Computed values

| Compound | Space group | System | Functional | Result |
|---|---|---|---|---|
| HfTaC<sub>2</sub> | R-3m | dilute Au impurity | r2SCAN | E<sub>sol</sub>(Au_C) 4.14 eV; solution energy of Au on the C site at saturation 4.38 eV; Au_C defect relaxation volume ΔV<sub>rel</sub> 16.6 Å3 |
| beta-ferrous molybdate | - | (110) face | r2SCAN+U | E<sub>ads</sub>(H<sub>2</sub>O) on a metal or metalloid ion -0.60 eV; E<sub>ads</sub>(NH<sub>3</sub>) on a metal or metalloid ion -0.85 eV; adsorption energy difference (H<sub>2</sub>O minus NH<sub>3</sub>) at a metal or metalloid cation site 0.24 eV |
| Mg<sub>31</sub>TiO<sub>32</sub> | Pm-3m | - | r2SCAN0 | theoretical E<sub>gap</sub> 3.5 eV |
| Cu2MgGeTe3S | Cm | (130) surface, against: water | HSE06, as a correction to r2SCAN+rVV10 | HSE06 ionization potential 5.30 eV; electron affinity χ calculated with HSE06 4.11 eV |
| HfZr<sub>2</sub>O | C2/c | (011) face | r2SCAN | surface formation energy 2.1 J/m2 |
| Y<sub>2</sub>ScNi | Pnma | - | r2SCAN | crystal density 4.78 g cm⁻³; decomposition energy ΔE<sub>d</sub> (compound minus competing phases) 35 meV/atom; cohesive energy per atom 4.43 eV atom⁻¹; total density of states (TDOS) at E<sub>F</sub> 1.11 per eV per atom |
| CuAl2-type dimolybdenum boride | - | (211) face | r2SCAN | surface formation energy 3.1 J/m2 |
| In<sub>2</sub>GeSe | I-42d | - | r2SCAN+rVV10 | crystal elongation from the Wulff construction 1.11; particle flatness (Wulff model) 1; fraction of the Wulff shape covered by the predominant {hkl} family 42 %; Wulff-averaged surface energy 0.64 J/m2; E<sub>f</sub> of a 5 nm nanoparticle -0.165 eV atom⁻¹; Wulff crystal sphericity 0.949 |
| SrV2O6 | C2/m | - | HSE06 | theoretical E<sub>gap</sub> 4.6 eV |
| V<sub>2</sub>TeO<sub>6</sub> | P4<sub>2</sub>/mnm | - | HSE06 | atomic volume 11 Å^3/atom |
| MgZn<sub>2</sub>O<sub>3</sub> | Cmc2<sub>1</sub> | - | HSE06 | formation energy per atom -1.9 eV atom⁻¹ |
| K<sub>2</sub>RuONBr<sub>5</sub> | Pnma | - | r2SCAN+rVV10 | theoretical E<sub>gap</sub> 1.9 eV |